Cd2PI (R3m), (11-20) surface, 4.3 Å film by PBEsol => average nearest-neighbor distance ⟨d_NN⟩ 2.539 Å, height difference between the highest and lowest nuclei in the film 3.029 Å, min. internuclear distance 2.440 Å
(001)-oriented alpha-cristobalite silicon(IV) oxide surface, 8.8 Å slab by PBEsol => average nearest-neighbor distance ⟨d_NN⟩ 1.602 Å, height difference between the highest and lowest nuclei in the film 7.871 Å, min. internuclear distance 1.529 Å
(112̄0)-oriented hexagonal niobium monophosphide surface (P6̄m2), 9.9 Å slab by PBEsol => average nearest-neighbor distance ⟨d_NN⟩ 2.482 Å, height difference between the highest and lowest nuclei in the film 8.190 Å, min. internuclear distance 2.433 Å
(100)-oriented orthorhombic cesium strontium bromide surface (Pnma), 4.2 Å slab by PBEsol => average nearest-neighbor distance ⟨d_NN⟩ 3.025 Å, height difference between the highest and lowest nuclei in the film 2.658 Å, min. internuclear distance 2.871 Å
MoTi, (010)-oriented film, approx. thickness: 9 Å, orientation: {110} (parent cubic basis), substitution: Ta for outermost Ti by PBEsol => average nearest-neighbor distance ⟨d_NN⟩ 2.644 Å, vertical distance between the top and bottom atoms 7.049 Å, shortest interatomic distance between a substituted site and the remainder of the film 2.648 Å
(010)-oriented monoclinic InCuSSe surface (Cc), 4.0 Å slab by PBE => average nearest-neighbor distance ⟨d_NN⟩ 2.364 Å, height difference between the highest and lowest nuclei in the film 2.448 Å, min. internuclear distance 2.222 Å
monoclinic Mo₃S₄Te₂ (Cm), isolated sheet, layer count 2 by PBE+D3(BJ) => average nearest-neighbor distance ⟨d_NN⟩ 2.469 Å, vertical distance between the top and bottom atoms 9.919 Å, average interlayer distance d 6.382 Å
monoclinic HfSSe (Cm), isolated sheet, 1 monolayer by r2SCAN+D3(BJ) => average nearest-neighbor distance ⟨d_NN⟩ 2.574 Å, vertical distance between the top and bottom atoms 3.291 Å, a-axis lattice constant 3.692 Å, lattice parameter b 12.76 Å
(100)-oriented high-temperature tetragonal niobyl phosphate surface, 12.9 Å slab by PBEsol => average nearest-neighbor distance ⟨d_NN⟩ 1.606 Å, height difference between the highest and lowest nuclei in the film 12.47 Å, min. internuclear distance 1.464 Å
alpha-quartz GeO2 (P3221), (0001) surface, 9.5 Å film by PBEsol => average nearest-neighbor distance ⟨d_NN⟩ 1.742 Å, height difference between the highest and lowest nuclei in the film 7.088 Å, min. internuclear distance 1.734 Å
(001)-oriented orthorhombic Au₂K₂GeSe₄ surface (Fddd), 11.8 Å slab by PBE => average nearest-neighbor distance ⟨d_NN⟩ 2.657 Å, height difference between the highest and lowest nuclei in the film 8.960 Å, min. internuclear distance 2.408 Å
(112̄0)-oriented trigonal magnesium germanium nitride surface (P3m1), 6.4 Å slab by PBEsol => average nearest-neighbor distance ⟨d_NN⟩ 1.847 Å, height difference between the highest and lowest nuclei in the film 5.238 Å, min. internuclear distance 1.729 Å
(001)-oriented monoclinic OsSbSe surface (P2₁/c), 5.9 Å slab by PBEsol => average nearest-neighbor distance ⟨d_NN⟩ 2.445 Å, height difference between the highest and lowest nuclei in the film 3.945 Å, min. internuclear distance 2.390 Å
W3Ag (Cmmm), (010) surface, 4.4 Å film by PBEsol => average nearest-neighbor distance ⟨d_NN⟩ 2.599 Å, height difference between the highest and lowest nuclei in the film 2.474 Å, min. internuclear distance 2.465 Å
(010)-oriented monoclinic SnSiO₄ surface (P2₁/c), 9.1 Å slab by PBEsol => average nearest-neighbor distance ⟨d_NN⟩ 1.787 Å, height difference between the highest and lowest nuclei in the film 8.746 Å, min. internuclear distance 1.679 Å
(010)-oriented monoclinic GaAl₅Sb₆ surface (Cm), 6.6 Å slab by PBE => average nearest-neighbor distance ⟨d_NN⟩ 2.692 Å, height difference between the highest and lowest nuclei in the film 4.928 Å, min. internuclear distance 2.679 Å